Calculated properties

HSE06 on r²SCAN geometries run on BP:C (F-43m, [C] = 2.7×10²¹ cm⁻³, 6.25% of the P sublattice), periodic charge-neutral doping, pristine r2SCAN lattice constants, SOC not included (remark: not checked against measurements) finished: Fermi energy measured down from the top of the valence band in the dopant-free host with as many holes and a uniform neutralizing background = 0.577 eV
LAK on r²SCAN geometries run on diamond (Fd-3m) with Bi on 3.12% of the C sites (5.5×10²¹ cm⁻³), periodic array of neutral dopants, at the undoped r2SCAN lattice, no spin-orbit coupling (remark: not checked against measurements; its carriers are neither clearly free nor bound) finished: shift of the lowest VBM sublevel (doped − undoped) = -1.602 eV, spectral weight of the lowest sublevel of the split valence band edge = 26 %, valence band edge shift due to doping (second split component from the bottom) = 0.635 eV, spectral weight w of the second-lowest-lying state split from the VB edge = 63 %
r²SCAN+rVV10//rev-vdW-DF2 run on the reaction HCOOH* → CHOH* + O* on Ru(0001) precovered with 1.3 cod per nm², 1.59 nm² cell, cod: 1,5-cyclooctadiene (remark: the same calculation in rev-vdW-DF2 missed its lab check on clean surfaces' barriers) finished: forward activation barrier from the adsorbed reactant = 0.64 eV
r2SCAN meta-GGA run on rutile SnO₂, N at the O position (NO), total magnetic moment 2 μB for q = +3 and 1 μB for q = +2 (remark: it has rearranged away from the named sites; one charge is never the lowest (negative U); one charge would lose its carrier to a band; from an extrapolated curve; such values missed their lab check) finished: energy released on relaxing charge state +3 from the equilibrium geometry of charge state +2 to its own = 1.27 eV, S_HR in charge state +3, from the geometry of charge state +2 = 37
r²SCAN+rVV10 run on amorphous-phase Al₂O₃ with a clean, unfunctionalized surface, etch step *OH + *OH → *O + H2O(g) (H2O forming from OH and a neighbouring OH; once the site has reacted with 2 HCl), site O initially bonded to H (0.97 Å), Al (1.85 Å), Al (1.88 Å) and Al (2.40 Å), breaking the 0.97 Å bond, 1.11 nm² cell (remark: not checked against measurements; one patch of a glass that a learned potential made; the initial surface may have a lower form) finished: reaction energy E_rxn with the separated products as the final state = 2.10 eV, reaction energy, products adsorbed (before desorption) = 1.24 eV
r²SCAN on HSE06 geometries run on orthorhombic HfO₂ (Pca2₁, No. 29), La at the Hf position (LaHf), charge 0, spin 1/2, about C1 symmetry, nucleus: Hf with 7 O at 2.04 to 2.25 Å, 3.13 Å from the atom with the most spin (remark: a lower, rearranged state exists; the electron may be partly the host's own; the isotropic part lacks core polarization) finished: A_iso(¹⁷⁷Hf) = -7.06 MHz, dipolar ¹⁷⁷Hf hyperfine coupling constant T (A∥ = a_iso + 2T) = -0.31 MHz
r²SCAN+rVV10 run on InGaZnO₄ (amorphous), reaction Zn-O + CH3OH → Zn-OCH3 + H-O of one molecule with one Zn-O bond, single representative site, bond length 2.01 Å, nearest neighbors 4 O for the attacked Zn and 2 Zn and 2 In for the leaving O, whose other bonds lie at 107°, 118° and 127° to the breaking bond (remark: this method missed its lab check on reaction energies; a learned potential made the glass; other bonds change too; the search is unsure in glasses with a metal; the molecule falls apart with no barrier; includes a lasting rearrangement of the glass) finished: ΔG_rxn (25 °C, each gas at 1 bar) = 2.45 eV, ΔG_rxn (400 °C, each gas at 1 bar) = 3.19 eV, ΔG_rxn (900 °C, each gas at 1 bar) = 4.13 eV
HSE06 on r²SCAN geometries run on gallium zinc oxide (amorphous, 1 Ga per 1 Zn), Ga atom (with a share of the trapped electrons; neighbours O at 1.87, 1.88 and 1.95 Å; nearest metal Zn at 2.39 Å; 1.68 Å from the defect) at an O vacancy (charge 0; the missing O was bonded to 2 Ga and 1 Zn; nearest metals Ga at 1.7 Å, Zn at 1.9 Å, Ga at 2.9 Å, Ga at 3.0 Å and Ga at 3.6 Å) (remark: such values missed their lab check; a learned potential made the glass; includes a lasting rearrangement of the glass) finished: gallium-71 quadrupolar coupling C_Q = 22.2 MHz, asymmetry η_Q of the quadrupole coupling tensor = 0.87
r2SCAN meta-GGA run on a-In–Ga–Zn–O with cation ratio In:Ga:Zn = 1:4:1, Ga atom (bonded to 4 O; 3.58 Å from the defect) (the lower in shift of 2 such) at an O vacancy (charge +2; the missing O was bonded to 2 Ga and 2 Zn; nearest metals Ga at 2.0 Å, Zn at 2.4 Å, Ga at 2.8 Å, Zn at 2.9 Å and Zn at 3.3 Å) (remark: not checked against measurements; a learned potential made the glass; without the cell's charged background, about 0.2 eV higher per unit of positive charge; with the core hole its sign may differ) finished: Ga 1s binding energy shift in the initial-state approximation, relative to the Ga mean in the pristine film = -0.23 eV, initial-state Ga 1s core-level binding energy shift relative to the same atom in the defect-free structure = -0.03 eV
r²SCAN ΔSCF on r²SCAN+rVV10 geometries run on GaN(10-10) (clean surface), surface Ga atom (bonded to H and 3 N; 0.1 Å above the adsorbate-free surface's top heavy atom) beside reacted SiH3(NiPr2) (split into C6H16NSi (on Ga and N) and H (on Ga)), θ = 1.01 nm⁻² (remark: its lab check passed, but had no case like this; other products may be lower) finished: ΔBE(Ga 2p3/2) vs. the substrate peak = 0.48 eV, ΔBE_initial(Ga 2p3/2) vs. substrate peak = 0.36 eV, core-hole screening contribution to the Ga 2p3/2 BE shift relative to the substrate signal = 0.12 eV
HSE06 on r²SCAN geometries run on a-Ga₂O₃, O atom (bonded to 3 Ga; to 4 Ga without the defect; 3.62 Å from the defect) at an O vacancy (charge +2; the missing O was bonded to 2 Ga; nearest metals Ga at 2.5 Å, Ga at 2.9 Å, Ga at 3.2 Å, Ga at 3.4 Å and Ga at 3.6 Å) (remark: such values missed their lab check; a learned potential made the glass; includes a lasting rearrangement of the glass) finished: ¹⁷O quadrupole coupling constant (C_Q) = 6.58 MHz
r2SCAN meta-GGA run on hexagonal BN (P6₃mc, No. 186), wurtzite-type, stretched along [10-10] with transverse and shear stresses relaxed to zero (remark: on a k-mesh that may miss the band edges) finished: calculated band gap at 0% tensile strain = 5.72 eV, calculated band gap at 1% tensile strain = 5.71 eV, calculated band gap at 2.5% tensile strain = 5.70 eV, calculated band gap at 5% tensile strain = 5.68 eV, calculated band gap at 7.5% tensile strain = 5.67 eV, calculated band gap at 8.8% tensile strain = 5.67 eV
r²SCAN with semicore states run on indium gallium oxide (amorphous, 2 In per 1 Ga), Ga atom (bonded to 5 O at 1.89 to 1.98 Å), pristine, quenched model 8 (remark: such values missed their lab check; a learned potential made the glass) finished: gallium-71 quadrupolar coupling C_Q = -11.7 MHz
HISS run on zinc-blende InP (F-43m, No. 216), Pd at the In position (PdIn), total magnetic moment 2 μB for q = -1 and 1 μB for q = -2 (remark: the spin is unsure; such values missed their lab check) finished: emission linewidth at 0 K for hole capture by the -2 charge state = 0.13 eV
r²SCAN+rVV10 run on MgAl₂O₄ (amorphous), reaction Al-O + HF → Al-F + H-O of one molecule with one Al-O bond, average of 3 typical bonds (remark: this method missed its lab check on reaction energies; a learned potential made the glass; the search is unsure in glasses with a metal; many such bonds gave no path; at some sites the attacked bond doesn't fully break; at some sites it includes a lasting rearrangement of the glass) finished: ΔE_rxn (vs. free molecule + empty glass, negative = favourable) = -0.48 eV
r²SCAN ΔSCF run on a-In–Ga–Zn–O with cation ratio In:Ga:Zn = 5:1:6, O atom (neighbours In at 2.12 Å (which has 5 O), In at 2.15 Å (6 O), In at 2.21 Å (3 O); 3.06 Å from the defect) at an O vacancy with one H 2.1 Å away (charge -1; as H on metal; the missing O was bonded to 2 In and 2 Zn; the metals nearest to the vacant site are In at 1.4 Å, Zn at 2.2 Å, Zn at 2.6 Å, Zn at 2.7 Å and In at 2.7 Å) (remark: not checked against measurements; a learned potential made the glass; the structure isn't a minimum in HSE06; it may ionize in a larger cell; metals trap two of the electrons, and in HSE06 such forms are almost never as stable as charge +1; without the cell's charged background, about 0.2 eV higher per unit of positive charge) finished: core-electron binding energy shift ΔCEBE of O 1s from the O mean in the defect-free film = -0.67 eV
G0W0@ωB97X-D3(BJ)//ωB97X-D3(BJ) run on gaseous MoO2Cl(OH), name: chloro(hydroxo)dioxomolybdenum (remark: not checked against measurements) finished: vertical ionization energy from occupied level 13 (counted from the HOMO, degenerate levels as one) = 31.8 eV
rev-vdW-DF2 run on bare Rh(111), ordered monolayer of the alcohol C10H5F17O (R-OH → RO* + ½ H2, R = 1H,1H,2H,2H-perfluorodecyl), 2.3 molecules per nm², 1 per cell (remark: not checked against measurements) finished: energy change per molecule on reaction of the gas with the uncoated surface (negative if energy is released) = -0.87 eV, area-normalised energy of reaction between the uncoated substrate and the vapour (negative when exothermic) = -2.0 eV/nm², bare-substrate work function = 5.46 eV
ωB97X-D3(BJ) (ωB97X-V for some structures) run on the gas-phase oxidative addition Ru(cymene) + H2S → RuH(cymene)(SH), cymene: p-cymene finished: ΔS_rxn at 298 K and 1 bar = -173.8 J/(mol K), ZPE correction to ΔH_rxn = 13.6 kJ mol⁻¹
GGA-PBEsol run on face-centered cubic Au, Au-vacancy-assisted migration of Au-site Ta, path: the lowest for long-range travel (remark: this method missed its lab check) finished: migration barrier at a hydrostatic volumetric strain of -1.5% = 1.971 eV, migration barrier at a hydrostatic volumetric strain of +1.5% = 1.870 eV, E_m at -2% biaxial (111) in-plane strain, most favourable orientation = 1.944 eV, E_m at +2% biaxial (111) in-plane strain, most favourable orientation = 1.886 eV, activation energy for migration in the most favorable orientation, uniaxially stressed along [100] to -1% strain = 1.892 eV, activation energy for migration in the most favorable orientation, uniaxially stressed along [100] to +1% strain = 1.848 eV
RPBE//r²SCAN+rVV10 run on m-ZrO₂(-111) fluorinated to 18.0 F per nm², reaction Zr(CF3COO)4* → Zr vacancy + Zr(CF3COO)4(g) at a top Zr atom (originally bonded to 6 F; already out on the surface, 6.4 Å from its lattice site), 1.33 nm² cell of a rebuilt version of the surface (remark: not checked against measurements; crowded by its periodic images; includes a rearrangement of the surface; the surface has many rebuilt forms, and lower ones may exist; the surface is metastable, as it has a lower form) finished: ΔE_des of the etch product = 0.04 eV
r2SCAN meta-GGA run on an extra N atom in amorphous Ti35Al15N50, mean over cells, without zero-point energy (remark: not checked against measurements; a learned potential made the glass) finished: incorporation energy per atom at the most stable site (N₂ gas reference) = -2.22 eV
r²SCAN+rVV10 on r²SCAN geometries run on extra Sn atom in PSG with P:Si = 1:8, E_F − E_VBM = E_g/2 (remark: not checked against measurements; the glass is a bond-switching model; no lower charge was tried) finished: most stable charge state = 0.00 e
PBEsol on HSE06 geometries run on 4H-SiC, Mg–O defect pair (MgSi–OC), 4H polytype, charge -1, spin 1/2, on the hexagonal site of C and the quasi-cubic site of Si, about Cs symmetry, nucleus: Si with 4 C at 1.89 to 1.90 Å, 2.7 Å from the atom with the most spin (remark: the isotropic part lacks core polarization) finished: Fermi-contact hyperfine coupling a for silicon-29 = -38.3 MHz, ²⁹Si anisotropic hyperfine parameter b (with A∥ = a + 2b) = -1.47 MHz